First-principles data

HSE06 on r²SCAN geometries run on amorphous InGaZnO4, O atom (bonded to 1 In and 2 Ga; 3.03 Å from the defect) at an O vacancy holding one H (charge +1; as H on metal; the missing O was bonded to 3 In and 1 Ga; nearest metals In at 1.9 Å, In at 2.1 Å, Ga at 2.4 Å, In at 2.4 Å and Ga at 3.3 Å) (remark: such values missed their lab check; a learned potential made the glass; includes a lasting rearrangement of the glass; the sign means little, as η is near 1) finished: ¹⁷O QCC (C_Q) = 4.69 MHz